Crystal	Symmetry	Case	Method	Result	lab value
Ba2HF3	R3m, No. 160	-	PET-MAD-S 1.6 (machine-learned potential)	lowest optical phonon at the zone centre (negative if imaginary) 67.97 cm⁻¹	-
c-silicon(111) slab	-	9.4 Å layer with hydrogen surface passivation	HSE06 hybrid DFT	calculated smallest direct gap 2.576 eV	bulk Si (crystalline silicon, Fd-3m): smallest direct gap 3.35 eV (E0' transition)
ordered Ta0.6Nb0.4C	C2/m, No. 12	neutral niobium vacancy (V_{Nb}), 30-atom supercell	DFT (PBEsol)	mean outward shift of the defect site's first shell of neighbours 0.032 Å; largest shift of a host atom 0.099 Å	-
AgAlTe2	I-42d	-	HSE06@PBE	calculated smallest direct gap 2.148 eV	band gap 2.27 eV (chalcopyrite, direct)
tungsten dioxide	-	(100) surface slab, about 10 Å thick, with selenium in place of the outermost oxygen	DFT (PBEsol)	density of states within about 0.2 eV of the Fermi level 0.448 states/eV per atom	-
NbW2MoSe8	Pmm2, No. 25	neutral selenium vacancy (V_{Se}) (next to 2 Mo and 1 W), vs. pure elements, 24 atoms/cell	rev-vdW-DF2	defect formation energy 3.22 eV	-
MgCuAl2	Cmcm	-	DFT-LDA	density of states within about 0.2 eV of the Fermi level 0.271 states/eV per atom	-
CdZn3S2Se2	Cm, No. 8	biaxially strained by +2.4% in the ordered crystal's own (11-20) plane	HSE06@PBE	calculated widest gap near the Fermi level 2.013 eV; calculated gap between filled and empty levels 2.013 eV	-